First-principles data

* β-FeSi2: r2SCAN's bands fitted to HSE06's (with spin-orbit coupling) HSE06+SOC band gap of the bands used 1.60 eV
* Ni3Pd4 intermetallic [R-3m], (10-17) facet: DFT (r2SCAN) electron work function 4.9 eV